crystal	symmetry	case	functional	result
orthorhombic Ti$_2$VSi$_2$Ge	Cmmm	-	PBEsol	Debye temperature Θ$_D$ from the average sound velocity 427.0 K
hexagonal Nb$_2$ZnAl$_3$	P6$_3$/mmc	(10$\bar{1}$0) surface plane, d$_{slab}$ = 13.3 Å	r2SCAN	average nearest-neighbor distance 2.625 Å; height difference between the highest and lowest nuclei in the film 12.40 Å; closest atom–atom distance 2.411 Å